With r²SCAN+rVV10, we obtain for a full inhibitor layer of 1,2,4-triazole (bound by triazole → C2H3N3*) on bare Ru(0001) surface (lateral cell area 1.57 nm², 3.8 molecules per square nanometre) a mean length of the N-Ru bonds to the surface of 2.10 Å, a mean length of the C-Ru bonds to the surface of 2.34 Å, a mean Bader charge of a molecule's largest adsorbed fragment of -0.94 e and a change in the cell's dipole moment from the uninhibited surface (positive if its positive end points outward) of 1.77 e Å.
With RPBE//rev-vdW-DF2, we obtain for AlH(CH3)2 on the Al/Sc-terminated (111) surface of Al3Sc (remark: the same calculation in rev-vdW-DF2 missed its lab check; some starts fell apart, so it may be short-lived) an adsorption energy (negative if bound) of -0.89 eV and a formation energy (against Al(s), CH4(g) and H2(g)) of 0.93 eV.
Calculations on an O atom (bonded to 4 Zn; 2.83 Å from the defect) at an O vacancy holding one H (charge -1; as H on metal; the missing O was bonded to 4 Zn; nearest metals Zn at 1.8 Å, Zn at 1.8 Å, Zn at 2.2 Å, Zn at 2.7 Å and Zn at 3.3 Å) in amorphous ternary oxide containing gallium and zinc in a mole ratio of 1 to 5 with r²SCAN (remark: not checked against measurements; a learned potential made the glass; metals trap two of the electrons, and in HSE06 such forms are almost never as stable as charge +1; without the cell's charged background, about 0.2 eV higher per unit of positive charge; with the core hole its sign may differ) yield an initial-state O 1s binding-energy shift (relative to its element's mean in the defect-free film) of -0.27 eV and an initial-state O 1s binding-energy shift (relative to the same atom without the defect) of -0.09 eV.
With ωB97X-D3(BJ), we obtain for gaseous IrCp(N2)⁻ (doublet, anion of: (cyclopentadienyl)(dinitrogen)iridium) a zero-point energy of 2.459 eV.
With rev-vdW-DF2//r²SCAN+rVV10, we obtain for MoOCl4 on an a-HfO2 surface with an OH density of 6.7 nm⁻² (coverage 0.84 per nm², reacted: split into MoOCl3 (on O) and Cl (on Hf), 1 Mo-Cl bond opened) (remark: not checked against measurements; one small patch, and a learned potential made the glass; other products may be lower) a reactive adsorption energy from the gas (negative if exothermic) of -1.96 eV.
With r²SCAN, we obtain for an O atom (bonded to 2 In and 1 Ga; 2.10 Å from the defect) at interstitial H (charge -1; as a hydroxyl; nearest metals Ga at 2.7 Å, In at 2.8 Å, In at 2.8 Å, Zn at 2.9 Å and In at 2.9 Å) in amorphous InGaZnO4 (remark: such values missed their lab check; a learned potential made the glass; it may ionize in a larger cell; metals trap two of the electrons, and in HSE06 such forms are almost never as stable as charge +1) a quadrupole coupling C_Q of ¹⁷O of 4.94 MHz and a field-gradient asymmetry η of 0.88.
With ωB97M-V//ωB97X-D3(BJ), we obtain for the removal of one hydrogen atom from an isolated GaH2I molecule to leave GaHI (remark: not checked against measurements) a bond dissociation energy at 0 K of 3.24 eV.
With ωB97X-D3(BJ), we obtain for the transition state of the gas-phase oxidative addition Ir(C2H4)Cp + CH3OH → IrH(C2H4)(CH3O)Cp (reaction path with 2S+1 = 1) a magnitude of the imaginary frequency of 1265 cm-1 and a total Hirshfeld charge on the first reactant's atoms of 0.10 e.